ordered CdS₀.₈Se₀.₂ in I4/m, No. 87; LDA; reflectance at 589 nm 32.46 %; refractive index at 589 nm 3.634; extinction coefficient at 589 nm 0.218; refractive index at 193 nm 1.444; extinction coefficient at 193 nm 2.059
HfTaSnS₆ (hafnium tantalum tin sulfide) in P3m1, No. 156; r2SCAN+D3(BJ); energy of formation -1.21 eV/atom
RbCrVCl₆ (rubidium chromium vanadium chloride) in P3̄1c, No. 163, +1.5% (0001) biaxial strain; HSE06; largest spin moment on one atom 3.007 μB; energy relative to the unstrained cell 2.802 meV/atom; mean in-plane stress, positive in tension 0.780 GPa
Ga5N2PAs2 in R3m, -2.4% biaxial strain in the (0001) plane; mBEEF; calculated band gap 0.00 eV
Ir₂SbAsS₂ in P2₁, No. 4; r2SCAN; volume 17.6 Å³/atom
Sc₃Ru₄Sb (scandium ruthenium antimonide) in R3̄m, No. 166; BEEF-vdW; volume 16.6 Å³/atom
Cs₂MgSi (cesium magnesium silicide) in Cmcm, No. 63; SOGGA; volume 39.5 Å³/atom
ordered NbS₁.₅Te₀.₅, atomically thin sheet; LDA; density of states within about 0.2 eV of the Fermi level 0.819 states/eV per atom
Cs₂MgSnSe₄ (cesium magnesium tin selenide) in I4̄2m, No. 121; PBEsol; energy of formation -0.98 eV/atom
InSbSe₄ in P1̄, No. 2; PBEsol; lattice constant a 8.175 Å; lattice constant b 9.218 Å; lattice constant c 9.506 Å; density 6.079 g/cm³; mean distance to the nearest neighbour 2.606 Å
orthorhombic LaTaO₄; PBEsol; mean electron mass 1.47 m_e
K₂CdTiO₄ (potassium cadmium titanium oxide) in I4̄, No. 82, [001], [110] shear strain component = +2.25%; mBEEF (remark: doubtful); hole mass (harmonic mean over directions) 5.737 m_e
BaPd₂Ga intermetallic in Pmmn, No. 59; PBEsol; density of states within about 0.2 eV of the Fermi level 0.370 states/eV per atom; shear modulus (Hill average) 20.15 GPa; Young's modulus (Hill average) 54.01 GPa; Poisson's ratio (Hill average) 0.340; longitudinal speed of sound in a polycrystal 3.306 km/s; transverse speed of sound in a polycrystal 1.627 km/s
PbCdSSe in Cm, No. 8; MACE-MPA-0 (machine-learned potential); energy of formation -0.51 eV/atom
Ni₅FeCo₄ intermetallic in P4/mmm, No. 123; SevenNet-l3i5 (machine-learned potential); energy of formation 0.08 eV/atom
CaAgAsS₄ in I4̄, No. 82, ordered I4̄ structure with 78% unlike-atom pairs; LDA (remark: doubtful: the cells may differ in a second way, such as a distortion that only some of them made, so their differences needn't come from the stated change); calculated band gap 1.10 eV
ordered Mg₀.₆Hg₀.₄S₀.₈Te₀.₂ in Imm2, No. 44; PBEsol; volume 25.4 Å³/atom
In2Al5As4P3 in R3m; PET-OMat-S (machine-learned potential) (remark: without LO-TO splitting); top optical phonon 428 cm-1
C₉H₅N in P1̄, No. 2, -1.5% (001) biaxial strain; r2SCAN+D3(BJ); calculated band gap 3.00 eV
Ag3P11 in Cm, +2% biaxial strain in the (100) plane; r2SCAN (remark: doubtful: the result may have an error that comes from the set-up or the analysis); longest distance from P to its first shell of neighbours 2.597 Å
Zr₃Rh₂Ga₄ intermetallic in P6̄, No. 174, at 16 GPa; r2SCAN; change in volume -8.599 %
Rh4CoSi2 in R-3m; MACE-MPA-0 (machine-learned potential); lowest optical phonon at the zone centre (negative if imaginary) 135.8 cm⁻¹
Nb₄Al intermetallic in Fmmm, No. 69, -0.75% uniaxial strain parallel to [001]; r2SCAN; longest distance from Nb to its first shell of neighbours 3.414 Å; mean transverse strain 0.206 %
PdNiAu₆ intermetallic in I4/mmm, No. 139; PET-OMat-S (machine-learned potential); energy of formation -0.01 eV/atom
SrMg5P4 in P-3m1, +1.5% shear strain between [11-20] and [0001]; r2SCAN; calculated smallest direct gap 2.375 eV
SrNi₂Ga₂ intermetallic in P4/nmm, No. 129; r2SCAN; density of states within about 0.2 eV of the Fermi level 0.678 states/eV per atom; energy relative to the I4/mmm structure 13.45 meV/atom
CsNaBr2 in P4/nmm; PBEsol (remark: doubtful: the cell is unstable against strain in DFT); elastic constant C11 -12.05 GPa; elastic constant C12 46.89 GPa; elastic constant C13 4.68 GPa; elastic constant C33 23.46 GPa; elastic constant C44 2.77 GPa
MgMo₅Te₈ (magnesium molybdenum telluride) in F4̄3m, No. 216; AM05; volume 26.0 Å³/atom
Nb3Co4Ge4 in Immm; r2SCAN; density 8.837 g/cm³; mean distance to the nearest neighbour 2.420 Å; lattice constant a 3.762 Å; lattice constant b 6.470 Å; lattice constant c 12.43 Å; mean distance from the Nb site to its first shell of neighbours 2.748 Å
Cr₄Al₃ intermetallic in I4/mmm, No. 139, -0.8% (001) biaxial strain; PBEsol; volume 12.4 Å³/atom
BaGe₄O₉ in P321, No. 150, (112̄0)-plane biaxial strain: +1.6%, cell clamped out of plane; r2SCAN; mean in-plane stress, positive in tension 3.539 GPa
ordered NaBa₀.₅Sr₀.₅BO₃ in Cm, No. 8, -1% (100) biaxial strain; PBEsol; volume 12.6 Å³/atom